First-principles data

SCAN+rVV10 predicts that AuAl4Si (P4/mmm) has a calculated band gap Eg of 0.00 eV.